DFT results

When tetragonal LaOF (P4/nmm, no. 129) is calculated with DFT-PBEsol, the static dielectric constant κ is 14.6.
We ran DFT-PBEsol on Cs$_4$SnPI$_3$ (P-6m2, no. 187) and found that its formation energy from the elements is -1.04 eV/atom.
We ran DFT-PBE on Zr$_2$SnSiO$_8$ (I-4m2, no. 119) (biaxial ε$_∥$ = +1%, (001) plane) and found that its electron band mass is 0.72 m_0.
When a 2D sheet of Bi$_2$STe$_2$ is calculated with DFT-r2SCAN (remark: doubtful), the electron affinity χ is 4.79 eV.